First-principles data

At the r2SCAN+SOC level, Ag2Cu3 (I4/mmm) (remark: doubtful: it includes the strain energy of another functional's geometry) shows a heat of formation of 0.07 eV/atom. According to MACE-MPA-0+D3(BJ) (machine-learned potential), Cd1 Ge1 In2 N4 (I-42m) has a heat of formation of -0.07 eV/atom. At the MACE-MPA-0 (machine-learned potential) level, Ca1 Pb2 Sn1 Te4 (P2/m) shows a heat of formation of -0.70 eV/atom. At the r²SCAN level, Ir2RhAl8 (Immm) shows a heat of formation of -0.70 eV/atom. At the SevenNet-l3i5 (machine-learned potential) level, Pd1 Te8 Ti1 Zr2 (Pm) (remark: doubtful: it includes the strain energy of another functional's geometry) shows a heat of formation of -0.68 eV/atom. At the HSE level, TiTaNbRh (F-43m) (remark: doubtful: it includes the strain energy of another functional's geometry) shows a heat of formation of -0.40 eV/atom. According to GGA-PBEsol, Al1 As4 Ga5 Sb2 (Pmm2) has a heat of formation of -0.23 eV/atom. According to mBEEF, Eu2 Ir1 Pt3 (R-3m) (remark: doubtful: it includes the strain energy of another functional's geometry) has a heat of formation of -0.91 eV/atom. At the r²SCAN level, Ca6 Hf1 O8 (Fm-3m) shows a heat of formation of -3.40 eV/atom. According to TPSS, β-Sr2SiO4 (remark: doubtful: it includes the strain energy of another functional's geometry) has a heat of formation of -3.10 eV/atom. In the lab, it shows a formation enthalpy of -2329 kJ/mol (monoclinic). According to MS1, Mg2 N3 Nb1 (C2/c) has a heat of formation of -1.10 eV/atom. At the GGA-PBEsol level, ordered Ta0.8Nb0.2C (I4/m) shows a heat of formation of -0.67 eV/atom. According to GGA-PBEsol, As3 Mo2 (C2/m) has a heat of formation of -0.32 eV/atom. At the PET-OMat-S (machine-learned potential) level, Ca1 Ga2 Pt2 (I4/mmm) shows a heat of formation of -0.83 eV/atom. At the GGA-PBEsol level, LaVO4 (I41/a) shows a heat of formation of -3.06 eV/atom. According to r2SCAN+SOC, ordered ZrSi1.25Ge0.75 (Cm) has a heat of formation of -0.64 eV/atom. At the WC level, Hg3 Mg6 S2 Se4 Te3 (Cm) (remark: doubtful: it includes the strain energy of another functional's geometry) shows a heat of formation of -0.88 eV/atom. At the r²SCAN level, Pt3Cu2 (P4/m) shows a heat of formation of -0.13 eV/atom. At the GGA-PBEsol level, Sr6Ga5N (R-3c) shows a heat of formation of -0.53 eV/atom. According to SevenNet-l3i5 (machine-learned potential), Ba1 Br1 H1 O1 (Pnma) has a heat of formation of -2.04 eV/atom. At the rev-vdW-DF2 level, In1 Sb2 Se2 Te2 (P2/m) shows a heat of formation of -0.22 eV/atom. According to DFT-LDA, ordered HgSe0.375S0.125Te0.5 (C2) has a heat of formation of -0.19 eV/atom. At the r2SCAN-L level, Ge1 Sb1 Te3 (R3m) (remark: doubtful: it includes the strain energy of another functional's geometry) shows a heat of formation of -0.05 eV/atom. At the r²SCAN level, Cu3 Mg1 Ni2 (R-3m) shows a heat of formation of 0.01 eV/atom.